Task: estimate the r2SCAN+rVV10 shifted to the HSE06 gap result for Al2Se2IBr (Cm).
Answer: photon energy hν at the 1 per micron onset of direct absorption 3.98 eV, calculated onset–gap separation (E_onset − E_gap) 1.19 eV, photon energy hν at the 10 per micron onset of direct absorption 4.88 eV, direct optical absorption coefficient α at λ = 589 nm 0.00 per μm and ideal solar cell efficiency η (thickness L = 0.5 μm, direct absorption) 0.9 %

Task: estimate the r2SCAN+rVV10 shifted to the HSE06 gap result for Tl2YGaBr6 (R3).
Answer: photon energy hν at the 1 per micron onset of direct absorption 3.96 eV, calculated onset–gap separation (E_onset − E_gap) 0.33 eV, photon energy hν at the 10 per micron onset of direct absorption 4.07 eV, direct optical absorption coefficient α at λ = 589 nm 0.00 per μm and ideal solar cell efficiency η (thickness L = 0.5 μm, direct absorption) 0.1 %

Q: What does r2SCAN shifted to the HSE06 gap give for Sr3MoO6 (C2/m)?
A: The photon energy hν at the 1 per micron onset of direct absorption is 3.99 eV, the calculated onset–gap separation (E_onset − E_gap) is 0.40 eV, the photon energy hν at the 10 per micron onset of direct absorption is 4.18 eV, the direct optical absorption coefficient α at λ = 589 nm is 0.00 per μm and the ideal solar cell efficiency η (thickness L = 0.5 μm, direct absorption) is 0.0 %.

Q: What does r2SCAN shifted to the HSE06 gap give for Sr2WO5 (Cmcm)?
A: The photon energy hν at the 1 per micron onset of direct absorption is 4.99 eV, the calculated onset–gap separation (E_onset − E_gap) is 0.66 eV, the photon energy hν at the 10 per micron onset of direct absorption is 5.11 eV, the direct optical absorption coefficient α at λ = 589 nm is 0.00 per μm and the ideal solar cell efficiency η (thickness L = 0.5 μm, direct absorption) is 0.0 %.

Task: estimate the r2SCAN+U+rVV10 shifted to the HSE06 gap result for RbKMnBr4 (P21/m).
Answer: photon energy hν at the 1 per micron onset of direct absorption 5.07 eV, calculated onset–gap separation (E_onset − E_gap) 0.21 eV, photon energy hν at the 10 per micron onset of direct absorption 5.89 eV, direct optical absorption coefficient α at λ = 589 nm 0.00 per μm and ideal solar cell efficiency η (thickness L = 0.5 μm, direct absorption) 0.0 %

Q: What does r2SCAN+rVV10 shifted to the HSE06 gap give for α-Bi2O2(SeO3)?
A: The photon energy hν at the 1 per micron onset of direct absorption is 4.29 eV, the calculated onset–gap separation (E_onset − E_gap) is 0.23 eV, the photon energy hν at the 10 per micron onset of direct absorption is 4.78 eV, the direct optical absorption coefficient α at λ = 589 nm is 0.00 per μm and the ideal solar cell efficiency η (thickness L = 0.5 μm, direct absorption) is 0.0 %.

Q: What does r2SCAN shifted to the HSE06 gap give for K2LiVO4 (C2/m)?
A: The photon energy hν at the 1 per micron onset of direct absorption is 5.73 eV, the calculated onset–gap separation (E_onset − E_gap) is 0.08 eV, the photon energy hν at the 10 per micron onset of direct absorption is 5.79 eV, the direct optical absorption coefficient α at λ = 589 nm is 0.00 per μm and the ideal solar cell efficiency η (thickness L = 0.5 μm, direct absorption) is 0.0 %.

Q: What does r2SCAN+rVV10 shifted to the HSE06 gap give for Na4AgBr5 (Immm)?
A: The photon energy hν at the 1 per micron onset of direct absorption is 5.00 eV, the calculated onset–gap separation (E_onset − E_gap) is 1.24 eV, the photon energy hν at the 10 per micron onset of direct absorption is 5.15 eV, the direct optical absorption coefficient α at λ = 589 nm is 0.00 per μm and the ideal solar cell efficiency η (thickness L = 0.5 μm, direct absorption) is 0.0 %.

Q: What does r2SCAN shifted to the HSE06 gap give for FrNaH2 (P4/nmm)?
A: The photon energy hν at the 1 per micron onset of direct absorption is 3.68 eV, the calculated onset–gap separation (E_onset − E_gap) is 0.24 eV, the photon energy hν at the 10 per micron onset of direct absorption is 4.20 eV, the direct optical absorption coefficient α at λ = 589 nm is 0.00 per μm and the ideal solar cell efficiency η (thickness L = 0.5 μm, direct absorption) is 0.6 %.

Task: estimate the r2SCAN+rVV10 shifted to the HSE06 gap result for Rb3KIn2Br6 (C2/m).
Answer: photon energy hν at the 1 per micron onset of direct absorption 3.81 eV, calculated onset–gap separation (E_onset − E_gap) 0.17 eV, photon energy hν at the 10 per micron onset of direct absorption 4.23 eV, direct optical absorption coefficient α at λ = 589 nm 0.00 per μm and ideal solar cell efficiency η (thickness L = 0.5 μm, direct absorption) 0.3 %

Q: What does r2SCAN+rVV10 shifted to the HSE06 gap give for C12H20Cl2PdS2 (P-1)?
A: The photon energy hν at the 1 per micron onset of direct absorption is 3.84 eV, the calculated onset–gap separation (E_onset − E_gap) is 0.45 eV, the photon energy hν at the 10 per micron onset of direct absorption is 4.34 eV, the direct optical absorption coefficient α at λ = 589 nm is 0.00 per μm and the ideal solar cell efficiency η (thickness L = 0.5 μm, direct absorption) is 0.3 %.

Q: What does r2SCAN shifted to the HSE06 gap give for TlAgSrF6 (P42nm)?
A: The photon energy hν at the 1 per micron onset of direct absorption is 3.11 eV, the calculated onset–gap separation (E_onset − E_gap) is 0.32 eV, the photon energy hν at the 10 per micron onset of direct absorption is 3.84 eV, the direct optical absorption coefficient α at λ = 589 nm is 0.00 per μm and the ideal solar cell efficiency η (thickness L = 0.5 μm, direct absorption) is 3.4 %.

Task: estimate the r2SCAN+rVV10 shifted to the HSE06 gap result for HgAlTeBr (P3m1).
Answer: photon energy hν at the 1 per micron onset of direct absorption 2.90 eV, calculated onset–gap separation (E_onset − E_gap) 0.21 eV, photon energy hν at the 10 per micron onset of direct absorption 3.20 eV, direct optical absorption coefficient α at λ = 589 nm 0.00 per μm and ideal solar cell efficiency η (thickness L = 0.5 μm, direct absorption) 5.2 %

Q: What does r2SCAN+rVV10 shifted to the HSE06 gap give for C18H10N4O4Zn (P-1)?
A: The photon energy hν at the 1 per micron onset of direct absorption is 3.99 eV, the calculated onset–gap separation (E_onset − E_gap) is 0.32 eV, the photon energy hν at the 10 per micron onset of direct absorption is 4.38 eV, the direct optical absorption coefficient α at λ = 589 nm is 0.00 per μm and the ideal solar cell efficiency η (thickness L = 0.5 μm, direct absorption) is 0.1 %.

Q: What does r2SCAN shifted to the HSE06 gap give for scheelite EuVO4?
A: The photon energy hν at the 1 per micron onset of direct absorption is 2.98 eV, the calculated onset–gap separation (E_onset − E_gap) is 0.00 eV, the photon energy hν at the 10 per micron onset of direct absorption is 3.01 eV, the direct optical absorption coefficient α at λ = 589 nm is 0.00 per μm and the ideal solar cell efficiency η (thickness L = 0.5 μm, direct absorption) is 4.8 %.

Q: What does r2SCAN shifted to the HSE06 gap give for Cs3PO3F2 (Fmm2)?
A: The photon energy hν at the 1 per micron onset of direct absorption is 7.44 eV, the calculated onset–gap separation (E_onset − E_gap) is 1.17 eV, the photon energy hν at the 10 per micron onset of direct absorption is 8.11 eV, the direct optical absorption coefficient α at λ = 589 nm is 0.00 per μm and the ideal solar cell efficiency η (thickness L = 0.5 μm, direct absorption) is 0.0 %.

Q: What does r2SCAN+rVV10 shifted to the HSE06 gap give for RbNaZnS2 (C2/c)?
A: The photon energy hν at the 1 per micron onset of direct absorption is 3.57 eV, the calculated onset–gap separation (E_onset − E_gap) is 0.06 eV, the photon energy hν at the 10 per micron onset of direct absorption is 4.65 eV, the direct optical absorption coefficient α at λ = 589 nm is 0.00 per μm and the ideal solar cell efficiency η (thickness L = 0.5 μm, direct absorption) is 1.0 %.

Q: What does r2SCAN shifted to the HSE06 gap give for K2ZnCr4O14·2H2O (P-1)?
A: The photon energy hν at the 1 per micron onset of direct absorption is 4.19 eV, the calculated onset–gap separation (E_onset − E_gap) is 0.07 eV, the photon energy hν at the 10 per micron onset of direct absorption is 4.27 eV, the direct optical absorption coefficient α at λ = 589 nm is 0.00 per μm and the ideal solar cell efficiency η (thickness L = 0.5 μm, direct absorption) is 0.0 %.

Q: What does r2SCAN shifted to the HSE06 gap give for Lu2(SO4)3 (R-3c)?
A: The photon energy hν at the 1 per micron onset of direct absorption is 8.27 eV, the calculated onset–gap separation (E_onset − E_gap) is 0.47 eV, the photon energy hν at the 10 per micron onset of direct absorption is 8.34 eV, the direct optical absorption coefficient α at λ = 589 nm is 0.00 per μm and the ideal solar cell efficiency η (thickness L = 0.5 μm, direct absorption) is 0.0 %.

Task: estimate the r2SCAN+rVV10 shifted to the HSE06 gap result for YScBr6 (C2).
Answer: photon energy hν at the 1 per micron onset of direct absorption 4.54 eV, calculated onset–gap separation (E_onset − E_gap) 0.24 eV, photon energy hν at the 10 per micron onset of direct absorption 4.63 eV, direct optical absorption coefficient α at λ = 589 nm 0.00 per μm and ideal solar cell efficiency η (thickness L = 0.5 μm, direct absorption) 0.0 %

Q: What does r2SCAN shifted to the HSE06 gap + spin-orbit coupling give for CsLiUF8 (I-4)?
A: The photon energy hν at the 1 per micron onset of direct absorption is 4.12 eV, the calculated onset–gap separation (E_onset − E_gap) is 0.01 eV, the photon energy hν at the 10 per micron onset of direct absorption is 4.54 eV, the direct optical absorption coefficient α at λ = 589 nm is 0.00 per μm and the ideal solar cell efficiency η (thickness L = 0.5 μm, direct absorption) is 0.0 %.

Task: estimate the r2SCAN+U+rVV10 shifted to the HSE06 gap result for TlCrSn2Cl8 (P-1).
Answer: photon energy hν at the 1 per micron onset of direct absorption 3.08 eV, calculated onset–gap separation (E_onset − E_gap) 0.23 eV, photon energy hν at the 10 per micron onset of direct absorption 4.31 eV, direct optical absorption coefficient α at λ = 589 nm 0.00 per μm and ideal solar cell efficiency η (thickness L = 0.5 μm, direct absorption) 3.7 %

Task: estimate the r2SCAN shifted to the HSE06 gap result for BaSrLaBiO6 (P222).
Answer: photon energy hν at the 1 per micron onset of direct absorption 3.97 eV, calculated onset–gap separation (E_onset − E_gap) 0.41 eV, photon energy hν at the 10 per micron onset of direct absorption 4.33 eV, direct optical absorption coefficient α at λ = 589 nm 0.00 per μm and ideal solar cell efficiency η (thickness L = 0.5 μm, direct absorption) 0.1 %

Q: What does r2SCAN+rVV10 shifted to the HSE06 gap give for Rb3Sc2InS6 (C2/m)?
A: The photon energy hν at the 1 per micron onset of direct absorption is 3.21 eV, the calculated onset–gap separation (E_onset − E_gap) is 0.40 eV, the photon energy hν at the 10 per micron onset of direct absorption is 3.35 eV, the direct optical absorption coefficient α at λ = 589 nm is 0.00 per μm and the ideal solar cell efficiency η (thickness L = 0.5 μm, direct absorption) is 2.4 %.

Task: estimate the r2SCAN+U shifted to the HSE06 gap result for Mn2Si2O7 (Cmcm).
Answer: photon energy hν at the 1 per micron onset of direct absorption 3.29 eV, calculated onset–gap separation (E_onset − E_gap) 0.13 eV, photon energy hν at the 10 per micron onset of direct absorption 3.53 eV, direct optical absorption coefficient α at λ = 589 nm 0.00 per μm and ideal solar cell efficiency η (thickness L = 0.5 μm, direct absorption) 2.1 %

Task: estimate the r2SCAN+rVV10 shifted to the HSE06 gap result for SnCl4 (P21/c).
Answer: photon energy hν at the 1 per micron onset of direct absorption 4.70 eV, calculated onset–gap separation (E_onset − E_gap) 0.03 eV, photon energy hν at the 10 per micron onset of direct absorption 4.96 eV, direct optical absorption coefficient α at λ = 589 nm 0.00 per μm and ideal solar cell efficiency η (thickness L = 0.5 μm, direct absorption) 0.0 %

Q: What does r2SCAN+U shifted to the HSE06 gap give for CuNi2TeO6 (P1)?
A: The photon energy hν at the 1 per micron onset of direct absorption is 2.99 eV, the calculated onset–gap separation (E_onset − E_gap) is 0.05 eV, the photon energy hν at the 10 per micron onset of direct absorption is 3.21 eV, the direct optical absorption coefficient α at λ = 589 nm is 0.00 per μm and the ideal solar cell efficiency η (thickness L = 0.5 μm, direct absorption) is 4.0 %.

Q: What does r2SCAN+rVV10 shifted to the HSE06 gap give for BaBi2F12 (P-1)?
A: The photon energy hν at the 1 per micron onset of direct absorption is 4.88 eV, the calculated onset–gap separation (E_onset − E_gap) is 0.04 eV, the photon energy hν at the 10 per micron onset of direct absorption is 5.20 eV, the direct optical absorption coefficient α at λ = 589 nm is 0.00 per μm and the ideal solar cell efficiency η (thickness L = 0.5 μm, direct absorption) is 0.0 %.

Task: estimate the r2SCAN shifted to the HSE06 gap + spin-orbit coupling result for trigonal BiF3.
Answer: photon energy hν at the 1 per micron onset of direct absorption 5.83 eV, calculated onset–gap separation (E_onset − E_gap) 0.11 eV, photon energy hν at the 10 per micron onset of direct absorption 5.83 eV, direct optical absorption coefficient α at λ = 589 nm 0.00 per μm and ideal solar cell efficiency η (thickness L = 0.5 μm, direct absorption) 0.0 %

Q: What does r2SCAN+rVV10 shifted to the HSE06 gap give for PbHgPaBr6 (P-31c)?
A: The photon energy hν at the 1 per micron onset of direct absorption is 3.47 eV, the calculated onset–gap separation (E_onset − E_gap) is 0.71 eV, the photon energy hν at the 10 per micron onset of direct absorption is 3.93 eV, the direct optical absorption coefficient α at λ = 589 nm is 0.00 per μm and the ideal solar cell efficiency η (thickness L = 0.5 μm, direct absorption) is 1.5 %.

Q: What does r2SCAN shifted to the HSE06 gap give for YAgCdF6 (P42nm)?
A: The photon energy hν at the 1 per micron onset of direct absorption is 4.99 eV, the calculated onset–gap separation (E_onset − E_gap) is 0.85 eV, the photon energy hν at the 10 per micron onset of direct absorption is 7.73 eV, the direct optical absorption coefficient α at λ = 589 nm is 0.00 per μm and the ideal solar cell efficiency η (thickness L = 0.5 μm, direct absorption) is 0.0 %.

Task: estimate the r2SCAN shifted to the HSE06 gap result for CaZnSi3O8 (P-1).
Answer: photon energy hν at the 1 per micron onset of direct absorption 6.60 eV, calculated onset–gap separation (E_onset − E_gap) 0.52 eV, photon energy hν at the 10 per micron onset of direct absorption 7.79 eV, direct optical absorption coefficient α at λ = 589 nm 0.00 per μm and ideal solar cell efficiency η (thickness L = 0.5 μm, direct absorption) 0.0 %